DFT results

hydroxylated α-Al2O3(0001), with 15.3 bridging OH per nm², after replacing 5.1 OH per nm² by Cl, 1.37 nm² cell by r2SCAN+rVV10 (remark: a rebuilt layer, which a real surface needn't reach) → modification-induced vacuum level shift, measured against the potential deep inside the slab 2.63 eV
elementary step CHOH* + * → COH* + H* on Ru(10$\bar{1}$1) by optB88-vdW//rev-vdW-DF2 (remark: the same calculation in rev-vdW-DF2 missed its lab check) → forward activation barrier from the adsorbed reactant 0.13 eV
rhombohedral IGZO (space group R3m), substitutional Nb impurity at the Zn site, ordered model, charge +3, no free-carrier scattering, 1e20 defects/cm³, averaged over directions by r2SCAN + T-matrix and Boltzmann transport (remark: this method missed its lab check on dopants that give free carriers; the real, disordered material conducts heat much less well) → κ$_{lat}$ at 300 K with the defects modeled as pure mass disorder 23.9 W/mK
non-crystalline In$_{2}$O$_{3}$, In atom (bonded to 6 O; 3.56 Å from the defect) at interstitial H (charge -1; as a hydroxyl; nearest metals In at 2.3 Å, In at 2.6 Å, In at 2.7 Å, In at 2.8 Å and In at 3.0 Å) by r²SCAN (remark: such values missed their lab check, which had only other elements; a learned potential made the glass; it may ionize in a larger cell; metals trap two of the electrons, and in HSE06 such forms are almost never as stable as charge +1; includes a lasting rearrangement of the glass) → ¹¹⁵In NMR quadrupolar coupling parameter C_Q 316 MHz, asymmetry η$_{Q}$ of the quadrupole coupling tensor 0.25
W in place of one Si atom in the top plane of the Ni/Si-terminated NiSi(010) surface, axes b < a < c by rev-vdW-DF2 (remark: this method missed its lab check on pure metals) → W-for-Si substitution energy vs. solid tungsten and silicon 2.89 eV, ΔE$_{seg}$ (this site minus the equivalent site at 5.0 Å depth) -0.35 eV
otherwise H-covered Si(111), reaction Br* + H* → HBr(g) (recombinative desorption) at two neighbouring top atoms (Si-Br and Ge-H), 1.15 nm² cell by HSE06-D3(BJ)//r2SCAN+rVV10 (remark: not checked against measurements; a state with two lone dangling bonds may have a lower, spin-polarized form) → E$_{rxn}$ to fully separated products 3.06 eV, ΔE$_{r}$ to the adsorbed product state, prior to desorption 2.64 eV, desorption energy of the gaseous product 0.42 eV
amorphous Si$_{3}$N$_{4}$ surface with 4.3 NH$_{2}$ nm⁻² and 4.3 NH nm⁻², MoO2Cl2 adsorbed on a full inhibitor layer of HCOOH (bound by HCOOH + NH2* → CHO2* + NH3; 4.3 per nm²), 1.16 nm² cell by r2SCAN+rVV10 (remark: one patch of a glass that a learned potential made; the slab has a lower form) → shortest adsorbate–surface O–H distance (O of the adsorbate, H of the surface) 1.99 Å, shortest molybdenum–oxygen distance, from the molecule to an inhibitor 2.49 Å, shortest adsorbate–surface Mo–N distance (Mo of the adsorbate, N of the surface) 2.27 Å, precursor Mo height above the top non-hydrogen atom of the undisturbed layer -0.1 Å, net Bader charge of the adsorbed molecule -0.19 e
amorphous HfO2 with 6.7 OH per nm², (cyclopentadienyl)trimethoxohafnium adsorbed on a full inhibitor layer of bis(dimethylamino)dimethylsilane (bound by SiMe2(NMe2)2 + H* → SiC4H12N* + C2H7N; 1.7 per nm²), less one molecule per cell,, 1.19 nm² cell by HSE06-D3(BJ)//r2SCAN+rVV10 (remark: not checked against measurements; one patch of a glass that a learned potential made) → energy change on adsorption of the intact molecule (negative if bound) -2.01 eV
clean (111) facet of Cu, reaction Hf(OtBu)4 → Hf(OtBu)3* + OtBu* (Hf(OtBu)4 = tetrakis(tert-butoxo)hafnium) at a full inhibitor layer of acetylacetone (enol) (bound by Hacac → C5H7O2* + ½ H2; 2.7 per nm²), less one molecule per cell,, 1.48 nm² cell by optB88-vdW//r2SCAN+rVV10 (remark: not checked against measurements; an unconfirmed saddle; the inhibitors move aside, over an unknown barrier) → E$_{TS}$ relative to the separated reactants -0.62 eV, activation barrier relative to the adsorbed state 0.73 eV, E$_{TS}$(inhibited) − E$_{TS}$(uninhibited), each at its best site 0.14 eV
Mo solute atom in the [001]-tilt Σ5 (210) symmetric grain boundary of bcc W, one solute atom per 0.90 nm² by r²SCAN (remark: only its sign was checked against measurements) → Rice-Wang ΔW$_{sep}$ per solute, most favorable free-surface site on either side of the fracture (< 0 embrittling) -0.33 eV, change in ideal work of separation per area, solute in its most stable free-surface site on either side -0.06 J m-2
silanol-terminated SiO$_{2}$ (α-cristobalite, (101) face) with 4.9 single ≡Si–OH sites per nm², Si atom (in a molecule with no bond to the surface; bonded to N and 3 C) of intact adsorbed trimethyl(pyrrolidino)silane, coverage 0.61 per nm² by HSE06 ΔSCF on r2SCAN+rVV10 geometries (remark: its lab check passed, but had no case like this) → binding energy E$_{b}$ of the silicon 2p3/2 level with respect to the vacuum level of the surface without adsorbates (calibrated to one measured line) 106.06 eV, ΔE$_{B}$(Si 2p3/2) relative to the substrate line -2.63 eV
uncovered (111) face of rhodium, F atom (bonded to 2 Rh of the surface) of reacted ClF3 (split into Cl (on Rh) and 3 × F (on Rh)), coverage 1.01 per nm² by r2SCAN+rVV10 (remark: other products may be lower) → closest F–Rh contact distance to the surface 2.12 Å, maximum F–Rh bond distance to the substrate 2.13 Å, vertical distance above the highest heavy atom of the adsorbate-free surface 1.6 Å